First-principles data

DFT (LDA) run on Ga2Sn2Bi (P4/mbm) finished: density of states within about 0.2 eV of the Fermi level = 0.489 states/eV per atom
SG4 run on tetragonal ZrRhCuSi2(100) surface (I-4m2, tetragonal), 3.7 Å film finished: density of states within about 0.2 eV of the Fermi level = 0.688 states/eV per atom
hybrid DFT (HSE06) run on orthorhombic HfZrSn(100) surface (Pnma, orthorhombic), 11.7 Å film finished: density of states within about 0.2 eV of the Fermi level = 0.772 states/eV per atom
DFT (r2SCAN) run on orthorhombic Y2Ni2Ga(100) surface (Immm, orthorhombic), 8.3 Å film finished: density of states within about 0.2 eV of the Fermi level = 0.777 states/eV per atom
WC run on Lu2Ni2In, (100) film, about 7 Å thick finished: density of states within about 0.2 eV of the Fermi level = 0.742 states/eV per atom
DFT (LDA) run on hexagonal CaScB4(11-20) surface (P6/mmm, hexagonal), 6.3 Å film finished: density of states within about 0.2 eV of the Fermi level = 0.264 states/eV per atom
DFT (r2SCAN) run on PdNiGeSi (Pmn21), (100) surface, 8.3 Å film finished: density of states within about 0.2 eV of the Fermi level = 0.408 states/eV per atom
hybrid DFT (HSE06) run on La3Ag2Zn (P4/mmm) finished: density of states within about 0.2 eV of the Fermi level = 0.603 states/eV per atom
mBEEF run on tetragonal NdNiSb2 (P4/nmm, tetragonal) finished: density of states within about 0.2 eV of the Fermi level = 1.595 states/eV per atom, spin polarisation near the Fermi level = 61.96 %, largest spin moment on one atom = 3.085 μB
DFT (r2SCAN) run on orthorhombic Sc2Ru3In (Cmmm, orthorhombic) finished: density of states within about 0.2 eV of the Fermi level = 0.883 states/eV per atom
DFT (r2SCAN) run on hexagonal HfMo2N3(10-10) surface (P6_322, hexagonal), 8.7 Å film finished: density of states within about 0.2 eV of the Fermi level = 0.460 states/eV per atom
hybrid DFT (HSE06) run on tetragonal Pt2CuAl(100) surface (I4/mmm, tetragonal), 8.0 Å film finished: density of states within about 0.2 eV of the Fermi level = 0.319 states/eV per atom
HSEsol run on trigonal Mn2Ga2Si(0001) surface (P-3m1, trigonal), 10.0 Å film finished: density of states within about 0.2 eV of the Fermi level = 0.403 states/eV per atom, spin polarisation near the Fermi level = -20.71 %, largest spin moment on one atom = 3.878 μB
hybrid DFT (HSE06) run on ZrRhZnIn (F-43m), (110) surface, 9.1 Å film finished: density of states within about 0.2 eV of the Fermi level = 0.498 states/eV per atom
DFT-PBEsol run on orthorhombic Y6PtZn5(010) surface (Cmmm, orthorhombic), 22.3 Å film finished: density of states within about 0.2 eV of the Fermi level = 0.807 states/eV per atom
hybrid DFT (HSE06) run on tetragonal Hf5Fe4Zn (P4/mmm, tetragonal) (remark: doubtful) finished: density of states within about 0.2 eV of the Fermi level = 0.142 states/eV per atom